Computed values

| Crystal | Case | Theory | Remark | Result |
|---|---|---|---|---|
| MoOCl4 adsorbed on amorphous SiO2 with 2.1 OSiMe3 and 2.1 OH per nm² | coverage 0.69 per nm², intact | r2SCAN+rVV10 | one small patch, and a learned potential made the glass; the surface is metastable, as it has a lower form | deformation energy of the surface 0.04 eV; adsorbate preparation energy 0.00 eV; adsorbate-slab interaction energy, excluding deformation energies -0.64 eV; E_ads,nl (nonlocal dispersion part of the adsorption energy) -0.41 eV; change in zero-point vibrational energy on adsorption 0.01 eV; highest harmonic vibrational frequency of the adsorbate 1055 cm^-1 |
| BF3 adsorbed on Si(100)-(2×1), with one H on each dimer atom | coverage 0.85 per nm², intact | r2SCAN+rVV10 | - | deformation energy of the surface 0.00 eV; adsorbate preparation energy 0.01 eV; adsorbate-slab interaction energy, excluding deformation energies -0.23 eV; E_ads,nl (nonlocal dispersion part of the adsorption energy) -0.14 eV; change in zero-point vibrational energy on adsorption 0.01 eV; highest harmonic vibrational frequency of the adsorbate 1453 cm^-1 |
| atomic O adsorbed on hydroxylated monoclinic HfO2(-111), with 2.3 terminal OH and 2.3 bridging OH per nm² | θ = 0.76 nm⁻² | r2SCAN+rVV10 | - | deformation energy of the surface 0.56 eV; adsorbate-slab interaction energy, excluding deformation energies -3.17 eV; E_ads,nl (nonlocal dispersion part of the adsorption energy) -0.11 eV; change in zero-point vibrational energy on adsorption 0.09 eV; highest harmonic vibrational frequency of the adsorbate 907 cm^-1 |
| aniline adsorbed on hydroxylated bixbyite Y2O3(111), with 3.1 bridging OH per nm² | non-dissociative adsorption, θ = 0.52 nm⁻² | r2SCAN+rVV10 | a bond of the surface opens | deformation energy of the surface 0.38 eV; adsorbate preparation energy 0.05 eV; adsorbate-slab interaction energy, excluding deformation energies -1.87 eV; E_ads,nl (nonlocal dispersion part of the adsorption energy) -0.49 eV |
| atomic O adsorbed on fluorinated anatase TiO2(001), with 4.7 terminal F per nm² | coverage 0.78 per nm² | r2SCAN+rVV10 | the real surface's reconstruction is left out | deformation energy of the surface 1.34 eV; adsorbate-slab interaction energy, excluding deformation energies -3.37 eV; E_ads,nl (nonlocal dispersion part of the adsorption energy) -0.14 eV; change in zero-point vibrational energy on adsorption 0.09 eV; highest harmonic vibrational frequency of the adsorbate 954 cm^-1 |
| atomic F adsorbed on bare tetragonal SrTiO3(001), TiO2-ended | θ = 0.83 nm⁻² | r2SCAN+rVV10 | a self-trapped state could be lower; the gap nearly closes, so it's sensitive to the cell and method; the real surface's reconstruction is left out | deformation energy of the surface 1.14 eV; adsorbate-slab interaction energy, excluding deformation energies -4.59 eV; E_ads,nl (nonlocal dispersion part of the adsorption energy) -0.06 eV; change in zero-point vibrational energy on adsorption 0.06 eV; highest harmonic vibrational frequency of the adsorbate 703 cm^-1 |
| dicobalt hexacarbonyl tert-butylacetylene adsorbed on amorphous Si3N4 with 4.3 NH2 and 4.3 NH per nm² | non-dissociative adsorption, θ = 0.43 nm⁻² | r2SCAN+rVV10 | one small patch, and a learned potential made the glass; the surface is metastable, as it has a lower form | deformation energy of the surface 0.03 eV; adsorbate preparation energy 0.05 eV; adsorbate-slab interaction energy, excluding deformation energies -0.96 eV; E_ads,nl (nonlocal dispersion part of the adsorption energy) -0.63 eV |
| SiH3(NEt2) adsorbed on TiN(111), with a full layer of NH in the places of the next N | non-dissociative adsorption, θ = 1.08 nm⁻² | r2SCAN+rVV10 | an idealized termination | deformation energy of the surface 0.01 eV; adsorbate preparation energy 0.02 eV; adsorbate-slab interaction energy, excluding deformation energies -0.61 eV; E_ads,nl (nonlocal dispersion part of the adsorption energy) -0.43 eV |